First-principles data

According to PBEsol, ordered ZnSe0.5Te0.5 (space group I-42d) has a calculated largest spacing between adjacent energy levels near the Fermi level of 1.150 eV and a calculated HOMO-LUMO energy gap ΔE_HL of 1.150 eV. Measurements on ZnSe0.5Te0.5 (alloy, F-43m) find a band gap of 2.3 eV.

According to r2SCAN, a neutral La monovacancy in Ag2 La1 O4 (space group I41/a) (28-atom supercell) has a near-Fermi-level density of states (DOS, window half-width ≈ 0.4 eV) of 0.328 states/eV per atom.

According to r2SCAN, Cs2AuCuSe2 (space group C2/m) has a mean atomic volume of 38.4 Å3/atom.

At the SCAN+rVV10 level, a (0 1 0) slab of Be1 Cd1 Se2 (space group Pmc21) (20.9 Å thick film) (remark: doubtful: it includes the strain energy of another functional's geometry) shows a surface formation energy of 0.54 J m-2.